Simulation summary

Al2Mo5Ru (P-4m2) by SevenNet-0 (machine-learned potential) (remark: without LO-TO splitting) → maximum zone-center phonon frequency (no LO-TO splitting) 296 cm^-1